Simulation summary

At the DFT-HSE06 level, O interstitial in amorphous In-Zn-O (In:Zn = 1:5) (at a site where it rests at charge 0 as a peroxide ion, with O bonded to In at 2.16 Å, In at 2.21 Å, and O bonded to Zn at 1.97 Å, Zn at 2.00 Å) (remark: a learned potential made the glass; not checked against measurements, and a related check on crystals missed; a single hole may be bound too weakly; one site in one model; a lower form of another sort isn't counted) shows an effective two-electron correlation energy (U_eff) of -0.69 eV.
According to DFT-r2SCAN, the polar Pca2₁ phase of HfO₂ with 3.12 cat.% Mg and compensating vacancies on 1.56% of O sites ((111) film at -1% biaxial strain, one quasi-random Hf31MgO63 cell, uniform polarization reversal with oxygen crossing the cation planes, through Pbcm) (remark: not checked against measurements) has a polarization reversal barrier of 167.2 meV per formula unit, an E_reversed − E_initial (dopants fixed in place) of 0.5 meV per formula unit and a ½ΔP on switching, c-axis component of 67.1 μC cm⁻².
At the PBEsol ΔSCF on r2SCAN+rVV10 geometries level, a surface Zn atom (bonded to 4 O; 2.6 Å below the surface's top heavy atom; one of 8 alike) of hydroxylated wurtzite ZnO(10-10), with 3.0 terminal OH, 3.0 bridging OH and 3.0 H2O per nm² shows a Zn 2p3/2 CLS relative to the substrate component of 0.23 eV.
According to DFT-r2SCAN, the junction of (0001)-oriented hcp titanium with (110)-oriented bcc molybdenum (the lowest in energy of 3 small samples, listed from the bottom up, matched at 14:15 surface cells, strained by up to 0.7%, close-packed rows parallel, with about 25% of the atoms exchanged at random between the two interfacial planes) (remark: this method missed its lab check; the mixing is imposed, and needn't be stable) has a work of adhesion of molybdenum on titanium, including the energy of demixing of 5.14 J/m^2.
According to DFT-HSE06, molecular N₂ at an interstitial site in a-In-Ga-O (In:Ga atomic ratio 1:5) (at a site beside a void where it rests at charge 0 as an N2 molecule, with N bonded to no metal, and N bonded to no metal, Fermi level at the conduction band minimum, against N2 gas) (remark: a learned potential made the glass; not checked against measurements; without dispersion; one site in one model) has a formation energy in charge state 0 of 1.41 eV.
At the ωB97M-V//ωB97X-D3(BJ) level, the gas-phase dissociative electron attachment e⁻ + AsH2(NHtBu) → AsH(NHtBu)⁻ + H (remark: not checked against measurements) shows a thermochemical threshold at 0 K of 1.95 eV.
At the scalar-relativistic r2SCAN level, the Be + Mo system (two neutral atoms in free space) (lowest electronic state found, spin-unrestricted) shows a net number of unpaired electrons at 0.8 Å of 2, a net number of unpaired electrons at 0.9 Å of 2, a net number of unpaired electrons at 1 Å of 2, a net number of unpaired electrons at 1.1 Å of 2, a net number of unpaired electrons at 1.3 Å of 2 and a net number of unpaired electrons at 1.4 Å of 2.
According to ωB97M-V/SMD//B3LYP-D4, the third transition state in the aqueous cleavage of the Ge-H bond of GeH(GeH3)(OH)-H (a cluster model of germanium) by F⁻ (3 further explicit waters, etchant at 1 mol/L, associative path; at this point: H transfer) has a net atomic charge of the germanium centre from intrinsic atomic orbitals of 1.06 e and a partial charge on the leaving hydrogen from intrinsic atomic orbital analysis of -0.47 e.
According to optB88-vdW//rev-vdW-DF2, the surface reaction SiCl₂I₂(ads) → SiClI₂(ads) + Cl(ads) on C49-TiSi₂(021) with Si termination (lattice parameters a < c < b) (remark: the same calculation in rev-vdW-DF2 missed its lab check; a lower path, on which other bonds change too, may exist) has an activation energy from the adsorbed reactant of 0.49 eV and an energy of the activated complex relative to the reactant in the gas phase of -0.20 eV.
At the DFT-r2SCAN level, C at the O position (C_O) in monoclinic ZrO₂ in #14 (charge +3, at a 3-fold site of O, C1 symmetry, local vibrational mode: the highest of 2) (remark: its lab check passed, but had no case like this) shows a harmonic vibrational frequency shift on substituting ¹³C for the defect's ¹²C of -24.2 1/cm and a harmonic wavenumber shift Δν for ¹⁸O-for-¹⁶O substitution at one oxygen atom 1.38 Å from the defect's carbon of -17.3 1/cm.
According to DFT-HSE06, a Si dangling bond (backed by three N) with Sb in place of the Si near the interface of SiO2 on Si3N4 (6.8 Å into the amorphous Si3N4 from interface 1) (remark: one site in one model; this method missed its lab check) has an a_iso (121Sb, atom with the most spin, q = +1) of 6306.5 MHz.
At the DFT-PBEsol level, Ru vacancy in Ru2Al3 in I4/mmm (remark: the same calculation in r2SCAN missed its lab check on diffusion in compounds; uses lower magnetic states in which it wasn't relaxed) shows an effective formation energy at 300 °C and exact stoichiometry of 2.03 eV.